Li2TlVSe4 (I-42m)
functional: r2SCAN+rVV10
E_f: -0.90 eV atom⁻¹

Ti5MnRu4 (P4/mmm)
functional: r²SCAN
CIELAB lightness L*: 80
a* (CIELAB colour): 1
CIELAB yellow-blue coordinate b*: -2
chroma C*: 2

BiIn₄SnSe₈ (bismuth indium tin selenide) (R3m)
functional: r2SCAN+rVV10
Fermi-level DOS projected onto Bi 6s orbitals (per eV per Bi atom): 0.001
Fermi-level DOS projected onto Bi 6p orbitals (per eV per Bi atom): 0.020
Fermi-level DOS projected onto In 5s orbitals (per eV per In atom): 0.21
Fermi-level DOS projected onto In 5p orbitals (per eV per In atom): 0.089
Fermi-level DOS projected onto Sn 5s orbitals (per eV per Sn atom): 0.017
Fermi-level DOS projected onto Sn 5p orbitals (per eV per Sn atom): 0.15

intermetallic V₁₄WAl (Cmmm)
functional: r²SCAN
mean Bader effective charge QB of V: 0.12 e
mean Bader effective charge QB of W: -1.47 e
mean Bader effective charge QB of Al: -0.18 e